First-principles data

r²SCAN predicts that the 99Ru Mössbauer spectrum of ScZrRu (Ima2) has a Ru isomer shift relative to Ru metal of 0.28 mm/s, an e²qQ for Ru of -1.27 mm/s, an EFG V_zz (Ru) of -16.4 ×10²¹ V/m² and an asymmetry parameter of the electric field gradient at Ru of 0.04. r²SCAN gives Ru-99 Moessbauer spectrometry of Ba₃ZnRuIrO₉ (P3̄m1) a Ru isomer shift relative to Ru metal of 0.00 mm/s, an e²qQ for Ru of -0.06 mm/s, an EFG V_zz (Ru) of -0.73 ×10²¹ V/m² and an asymmetry parameter of the electric field gradient at Ru of 0.45. r²SCAN predicts that Ru-99 Moessbauer spectrometry of MgRu₂Al₃ (P4/mmm) has a Ru isomer shift relative to Ru metal of -0.43 mm/s, an e²qQ for Ru of 0.02 mm/s, an EFG V_zz (Ru) of 0.30 ×10²¹ V/m² and an asymmetry parameter of the electric field gradient at Ru of 0.00. r²SCAN predicts that the 99Ru Mössbauer spectrum of MgRuB (Cmcm) has a Ru isomer shift relative to Ru metal of -0.27 mm/s, an e²qQ for Ru of -0.36 mm/s, an EFG V_zz (Ru) of -4.67 ×10²¹ V/m² and an asymmetry parameter of the electric field gradient at Ru of 0.06.